Computed values

A Cl atom (bonded to Zr, and to Hf of the surface; one of 2 alike) of intact adsorbed ZrCl4 on bare monoclinic HfO2(-111) (coverage 0.76 per nm²) was studied in r²SCAN+rVV10 (remark: partly dissociated, with a bond stretched by over 18%), where its bond length Cl-Zr equals 2.56 Å, its bond length Cl-Hf (to the surface) equals 2.74 Å and its height above the adsorbate-free surface's top heavy atom equals 1.6 Å.

A Cl atom (in Cl3Zr; bonded to Zr; accepting an H bond from O; one of 3 alike) of the adsorbed product of the step O-SiMe3* + ZrCl4 → O-ZrCl3* + SiMe3Cl (earlier: SiMe3(NMe2) binds at O-H and loses NMe2 as HNMe2) on (101) face of alpha-cristobalite SiO2 carrying 4.9 hydroxyls per square nanometre as single silanols (surface coverage 0.61 nm⁻²) was studied in r²SCAN+rVV10 (remark: the product may have lower forms), where its bond length Cl-Zr equals 2.41 Å, its hydrogen-bond length from H to its acceptor (accepted from O) equals 2.25 Å and its height above the adsorbate-free surface's top heavy atom equals 1.5 Å.